First-principles data

Compound; Symmetry; Case; Functional; Remark; Result
MgAgAs-type SnAuLu; -; at 3 GPa; GGA-PBEsol; without LO-TO splitting; highest-frequency Γ mode without LO–TO splitting 161 cm^-1
Si7C; P3m1; -; LDA; -; near-Fermi-level density of states (DOS, window half-width ≈ 0.2 eV) 0.094 states/eV per atom
Au2CdInSn; P-6m2; -; SCAN; -; near-Fermi-level density of states (DOS, window half-width ≈ 0.2 eV) 0.320 states/eV per atom
Mn6GaBi intermetallic; P-6m2; +0.8% uniaxial strain along [0001]; GGA-PBE; -; "near-Fermi-level density of states (DOS, window half-width ≈ 0.2 eV) 0.892 states/eV per atom; spin polarization ratio near the Fermi energy -2.23 %; largest on-site spin moment 1.916 μB"